A Si atom (bonded to H and 3 N) of intact adsorbed SiH(NMe2)3 on clean (111) surface of copper (adsorbed at an areal density of 1.14/nm²) was studied in r2SCAN ΔSCF on r2SCAN+rVV10 geometries (remark: not checked against measurements), where its core-level Si 2p3/2 binding-energy shift (relative to Si bonded to H and 3 N in gaseous SiH(NMe2)3, after adding the adsorbate-free surface's work function) equals -0.13 eV, its initial-state part of the Si 2p3/2 shift (relative to Si bonded to H and 3 N in gaseous SiH(NMe2)3, after adding the adsorbate-free surface's work function) equals 1.88 eV and its final-state (screening) part of the Si 2p3/2 shift (relative to Si bonded to H and 3 N in gaseous SiH(NMe2)3, after adding the adsorbate-free surface's work function) equals -2.01 eV.